{"compound": "tetragonal Ag3AsS4", "space_group": "I-42m", "method": "DFT-PBEsol", "G_Hill [GPa]": 14.26, "polycrystalline Young's modulus (Hill) [GPa]": 39.86, "C11 [GPa]": 77.26, "C12 [GPa]": 58.41, "C13 [GPa]": 59.19}
{"compound": "Ta4IrRhNi16", "space_group": "P-1", "method": "MACE-MPA-0 (machine-learned potential)", "G_Hill [GPa]": 88.59, "polycrystalline Young's modulus (Hill) [GPa]": 234.2, "highest Gamma-point phonon wavenumber of the calculated cell [cm-1]": 235.7, "ΔE_mix vs. C2/m Ta2RhNi8 and C2/m Ta2IrNi8 [meV atom⁻¹]": -0.644, "polycrystalline Poisson's ratio ν (Hill average)": 0.322, "longitudinal wave velocity of the polycrystalline aggregate [km/s]": 5.318}
{"compound": "tetragonal Ni15In4Sn", "space_group": "P4/mmm", "method": "MACE-MPA-0 (machine-learned potential)", "G_Hill [GPa]": 71.75, "polycrystalline Young's modulus (Hill) [GPa]": 186.6, "C11 [GPa]": 216.9, "C12 [GPa]": 125.4, "C13 [GPa]": 124.6, "C33 [GPa]": 215.3}
{"compound": "Hf3CoPt2Ge3", "space_group": "Amm2", "method": "SevenNet-l3i5 (machine-learned potential)", "G_Hill [GPa]": 54.29, "polycrystalline Young's modulus (Hill) [GPa]": 147.4, "highest Gamma-point phonon wavenumber of the calculated cell [cm-1]": 272.2, "ΔE_mix vs. P-62m HfPtGe and P-62m HfCoGe [meV atom⁻¹]": -25.07, "polycrystalline Poisson's ratio ν (Hill average)": 0.358, "longitudinal wave velocity of the polycrystalline aggregate [km/s]": 4.264}
{"compound": "orthorhombic IrIn3", "space_group": "Cmcm", "method": "PET-OMAD-S (machine-learned potential)", "G_Hill [GPa]": 36.94, "polycrystalline Young's modulus (Hill) [GPa]": 98.36, "polycrystalline Poisson's ratio ν (Hill average)": 0.331, "longitudinal wave velocity of the polycrystalline aggregate [km/s]": 3.668, "aggregate shear-wave velocity V_S [km/s]": 1.842, "θ_D from the mean sound velocity [K]": 224.9}
{"compound": "hexagonal V2AlN", "space_group": "P63/mmc", "method": "PET-OMat-S (machine-learned potential)", "G_Hill [GPa]": 108.2, "polycrystalline Young's modulus (Hill) [GPa]": 265.6, "C11 [GPa]": 287.1, "C12 [GPa]": 55.26, "C13 [GPa]": 122.0, "C33 [GPa]": 307.9}
{"compound": "Ta5Nb2C7", "space_group": "R-3m", "method": "MACE-MPA-0 (machine-learned potential)", "G_Hill [GPa]": 204.8, "polycrystalline Young's modulus (Hill) [GPa]": 518.5, "C11 [GPa]": 631.0, "C12 [GPa]": 222.0, "C13 [GPa]": 255.4, "C33 [GPa]": 596.7}
{"compound": "cubic Ag3VTe4", "space_group": "P-43m", "method": "PET-OMAD-S (machine-learned potential)", "G_Hill [GPa]": 4.33, "polycrystalline Young's modulus (Hill) [GPa]": 11.77, "C11 [GPa]": 25.61, "C12 [GPa]": 8.19, "C44 [GPa]": 2.60, "polycrystalline Poisson's ratio ν (Hill average)": 0.360}
{"compound": "La2GaAl2Si3", "space_group": "Pm", "method": "PET-MAD-S 1.6 (machine-learned potential)", "G_Hill [GPa]": 44.83, "polycrystalline Young's modulus (Hill) [GPa]": 108.3, "highest Gamma-point phonon wavenumber of the calculated cell [cm-1]": 328.4, "ΔE_mix vs. Amm2 La2GaAl5 and Amm2 La2GaSi5 [meV atom⁻¹]": -34.77, "polycrystalline Poisson's ratio ν (Hill average)": 0.208, "longitudinal wave velocity of the polycrystalline aggregate [km/s]": 4.986}
{"compound": "Cs2PtIClBr2", "space_group": "Pm", "method": "DFT-HSE06", "G_Hill [GPa]": 4.91, "polycrystalline Young's modulus (Hill) [GPa]": 12.26, "ΔE_mix vs. Pmm2 Cs2PtCl2Br2 and Pmm2 Cs2PtI2Br2 [meV atom⁻¹]": 1.448, "polycrystalline Poisson's ratio ν (Hill average)": 0.249, "longitudinal wave velocity of the polycrystalline aggregate [km/s]": 1.866, "aggregate shear-wave velocity V_S [km/s]": 1.079}
{"compound": "half-Heusler TiNiGe", "space_group": "F-43m", "method": "PBE0", "G_Hill [GPa]": 96.29, "polycrystalline Young's modulus (Hill) [GPa]": 242.1, "C11 [GPa]": 273.7, "C12 [GPa]": 112.5, "C44 [GPa]": 108.5, "polycrystalline Poisson's ratio ν (Hill average)": 0.257}
{"compound": "Zr2Co2Cu", "space_group": "P4/mbm", "method": "PET-OMat-S (machine-learned potential)", "G_Hill [GPa]": 30.56, "polycrystalline Young's modulus (Hill) [GPa]": 85.41, "C11 [GPa]": 166.3, "C12 [GPa]": 111.0, "C13 [GPa]": 134.1, "C33 [GPa]": 162.0}
{"compound": "rhombohedral Co2Cu5", "space_group": "R-3m", "method": "MEAM (force field)", "G_Hill [GPa]": 58.33, "polycrystalline Young's modulus (Hill) [GPa]": 156.2, "C11 [GPa]": 262.3, "C12 [GPa]": 123.2, "C13 [GPa]": 104.8, "C33 [GPa]": 263.9}
{"compound": "Ta2WMo3N4", "space_group": "P4mm", "method": "MACE-MPA-0 (machine-learned potential)", "G_Hill [GPa]": 90.88, "polycrystalline Young's modulus (Hill) [GPa]": 248.5, "C11 [GPa]": 539.9, "C12 [GPa]": 363.4, "C13 [GPa]": 215.2, "C33 [GPa]": 325.9}
{"compound": "orthorhombic Mg2Ag3PdZn2", "space_group": "Fmmm", "method": "PET-OMat-S (machine-learned potential)", "G_Hill [GPa]": 19.89, "polycrystalline Young's modulus (Hill) [GPa]": 55.17, "highest Gamma-point phonon wavenumber of the calculated cell [cm-1]": 265.2, "polycrystalline Poisson's ratio ν (Hill average)": 0.387, "longitudinal wave velocity of the polycrystalline aggregate [km/s]": 3.775, "aggregate shear-wave velocity V_S [km/s]": 1.620}
{"compound": "tetragonal TiAgAl2", "space_group": "I-4m2", "method": "MACE-MPA-0 (machine-learned potential)", "G_Hill [GPa]": 47.76, "polycrystalline Young's modulus (Hill) [GPa]": 125.0, "C11 [GPa]": 153.5, "C12 [GPa]": 113.5, "C13 [GPa]": 75.99, "C33 [GPa]": 149.2}
{"compound": "Ta14MoW", "space_group": "Cmmm", "method": "EAM (force field)", "G_Hill [GPa]": 73.13, "polycrystalline Young's modulus (Hill) [GPa]": 195.7, "highest Gamma-point phonon wavenumber of the calculated cell [cm-1]": 188.9, "ΔE_mix vs. Cmmm Ta7Mo and Cmmm Ta7W [meV atom⁻¹]": -0.034, "polycrystalline Poisson's ratio ν (Hill average)": 0.338, "longitudinal wave velocity of the polycrystalline aggregate [km/s]": 4.253}
{"compound": "triclinic MgGaAlS3Te", "space_group": "P1", "method": "PET-OMat-S (machine-learned potential)", "G_Hill [GPa]": 19.51, "polycrystalline Young's modulus (Hill) [GPa]": 49.59, "highest Gamma-point phonon wavenumber of the calculated cell [cm-1]": 416.5, "polycrystalline Poisson's ratio ν (Hill average)": 0.271, "longitudinal wave velocity of the polycrystalline aggregate [km/s]": 4.380, "aggregate shear-wave velocity V_S [km/s]": 2.457}
{"compound": "monoclinic Tl4ZrTe4", "space_group": "C2/m", "method": "DFT-PBEsol", "G_Hill [GPa]": 11.29, "polycrystalline Young's modulus (Hill) [GPa]": 28.73, "polycrystalline Poisson's ratio ν (Hill average)": 0.273, "longitudinal wave velocity of the polycrystalline aggregate [km/s]": 2.108, "aggregate shear-wave velocity V_S [km/s]": 1.179}
{"compound": "rhombohedral Na2TeI6", "space_group": "R-3", "method": "r2SCAN+D3(BJ)", "G_Hill [GPa]": 6.73, "polycrystalline Young's modulus (Hill) [GPa]": 16.98, "C11 [GPa]": 24.83, "C12 [GPa]": 7.65, "C13 [GPa]": 6.71, "C33 [GPa]": 17.18}
{"compound": "orthorhombic Ta4TiWMo10", "space_group": "Cmmm", "method": "EAM (force field)", "G_Hill [GPa]": 101.6, "polycrystalline Young's modulus (Hill) [GPa]": 267.0, "highest Gamma-point phonon wavenumber of the calculated cell [cm-1]": 286.2, "ΔE_mix vs. I4/mmm Ta2TiMo5 and I4/mmm Ta2WMo5 [meV atom⁻¹]": -2.294, "polycrystalline Poisson's ratio ν (Hill average)": 0.314, "longitudinal wave velocity of the polycrystalline aggregate [km/s]": 5.536}
{"compound": "trigonal BaSi2", "space_group": "P-3m1", "method": "PET-MAD-S 1.6 (machine-learned potential)", "G_Hill [GPa]": 35.18, "polycrystalline Young's modulus (Hill) [GPa]": 85.29, "C11 [GPa]": 101.0, "C12 [GPa]": 35.18, "C13 [GPa]": 26.25, "C33 [GPa]": 74.42}
{"compound": "AgInSnSe4", "space_group": "Imma", "method": "PET-OMAD-S (machine-learned potential)", "G_Hill [GPa]": 16.67, "polycrystalline Young's modulus (Hill) [GPa]": 45.67, "highest Gamma-point phonon wavenumber of the calculated cell [cm-1]": 219.4, "polycrystalline Poisson's ratio ν (Hill average)": 0.370, "longitudinal wave velocity of the polycrystalline aggregate [km/s]": 3.632, "aggregate shear-wave velocity V_S [km/s]": 1.652}
{"compound": "orthorhombic Ca2OS", "space_group": "Pmmn", "method": "DFT-PBEsol", "G_Hill [GPa]": 41.91, "polycrystalline Young's modulus (Hill) [GPa]": 105.5, "polycrystalline Poisson's ratio ν (Hill average)": 0.259, "longitudinal wave velocity of the polycrystalline aggregate [km/s]": 6.735, "aggregate shear-wave velocity V_S [km/s]": 3.843, "θ_D from the mean sound velocity [K]": 478.6}